DD-PBE0 on HSE06 geometries predicts that a Co(Al) center in α-alumina (charge -2, spin 1, about C3 symmetry, nucleus: Al with 6 O at 1.80 to 2.08 Å, 2.72 Å from the atom with the most spin, mean of 3 alike) (remark: the isotropic part lacks core polarization) has a ²⁷Al isotropic hyperfine coupling constant of -0.92 MHz and a ²⁷Al anisotropic hyperfine constant b (A∥ = a + 2b) of 0.93 MHz.
DD-PBE0 on HSE06 geometries predicts that C on N's site next to Mg on Al's site in wurtzite AlN (P63mc) (charge -1, spin 1/2, about C3v symmetry, nucleus: Al with 4 N at 1.88 to 1.90 Å, 4.25 Å from the atom with the most spin, mean of 6 alike) (remark: the isotropic part lacks core polarization) has a ²⁷Al isotropic hyperfine coupling constant of 0.81 MHz and a ²⁷Al anisotropic hyperfine constant b (A∥ = a + 2b) of 0.42 MHz.